Nb3Au (110) grown on bcc W (110) | r2SCAN+rVV10 | work of separation 5.06 J/m² | shortest distance across 2.54 Å | contact potential -0.836 eV
NiMnSb (110) grown on CuAlSe2 (101) | r2SCAN+rVV10 (remark: this method failed a lab check: work of separation) | work of separation 1.00 J/m²